Computed values

Within r²SCAN, an O atom (neighbours Ga at 1.85 Å (which has 4 O), In at 2.11 Å (4 O), In at 2.12 Å (5 O); 3.86 Å from the defect) at an O vacancy holding one H (charge +1; as H on metal; the missing O was bonded to 2 In and 1 Ga; nearest metals In at 2.0 Å, In at 2.2 Å, Ga at 2.9 Å, Ga at 3.1 Å and Zn at 3.2 Å) in amorphous InGaZnO4 with a low mass density of 5.53 g cm⁻³ (remark: such values missed their lab check; a learned potential made the glass) is found to have an electric quadrupole coupling constant C_Q of the O-17 nucleus of 4.22 MHz and an electric-field-gradient (EFG) asymmetry η of 0.42.